Simulation summary

| crystal | space group | method | result |
|---|---|---|---|
| monoclinic AlLiN8Si3W2 | #6 | r2SCAN meta-GGA | shear modulus G 91 GPa; Young's modulus (Y) 228 GPa |
| monoclinic Ni3PdSi4 | #6 | r2SCAN meta-GGA | mean atomic volume 13 A^3/atom |